{"compound": "second transition state in the aqueous cleavage of the Si-N bond of Si(OH)F2-NHSiH3 (a cluster model of silicon nitride) by HO2⁻ (keeping its O-O bond)", "system": "3 further explicit waters, etchant at 1 mol/L, associative path; at this point: H transfer", "method": "B3LYP-D4/C-PCM", "Si-N distance (bond to the leaving group) [Å]": 1.877, "magnitude of the imaginary frequency [cm-1]": 965}
{"compound": "amorphous multicomponent oxide with In, Ga and Zn cations in a mole ratio of 2:3:1", "system": "Zn atom (neighbours O at 1.88, 1.91, 2.09 and 2.18 Å; nearest metal Ga at 2.90 Å; 5.64 Å from the defect) at an O vacancy with one H 6.0 Å away (charge 0; as H on metal; the missing O was bonded to 1 In and 2 Ga; the metals nearest to the vacant site are In at 2.0 Å, Zn at 2.2 Å, Ga at 2.5 Å, Ga at 3.0 Å and In at 3.1 Å)", "method": "LAK on r2SCAN geometries", "remark": "not checked against measurements; a learned potential made the glass; the isotropic part lacks core polarization; this form is never the stable one in HSE06", "isotropic ⁶⁷Zn hyperfine coupling [MHz]": 22.3, "principal ⁶⁷Zn hyperfine value (smallest in size) [MHz]": 11.4, "principal ⁶⁷Zn hyperfine value (middle in size) [MHz]": 20.6, "principal ⁶⁷Zn hyperfine value (largest in size) [MHz]": 35.1}